First-principles data

* oxygen vacancy near the SiO2/Si(001) interface, 3.1 Å into the amorphous SiO2 from interface 2, at a site bonded to 2 Si: HSE06 (remark: one site in one model; one charge is only metastable; the carrier is trapped on other atoms nearby; its rebonding leaves an atom further out short of a bond; the defect moves or rebonds away from this site; not converged with the cell's size; this method missed its lab check) thermodynamic transition level ε(+2/+1) relative to the Si valence band maximum -0.45 eV, trap level depth E_c − E_t for the +2/+1 transition, relative to E_c of silicon 1.58 eV, Fermi level above the amorphous SiO2 VBM at which charge states +2 and +1 have equal formation energy 3.35 eV, (+2/+1) charge transition level below the CBM of amorphous SiO2 4.12 eV